Computed values

r²SCAN run on tetragonal Na₂NiH₅ (P4/mmm) finished: compression modulus = 33 GPa
GGA-PBEsol run on ZrNb2C2 (R-3m) finished: modulus of rigidity (G) = 117 GPa, tensile modulus = 300 GPa
r²SCAN run on orthorhombic V₃Cr₂B₆ (Cmmm) finished: total magnetic moment per atom = 0.0 μ_B/atom
r²SCAN run on orthorhombic BaPd₅Si₂ (Immm), (001) facet finished: surface energy γ = 1.0 J m⁻²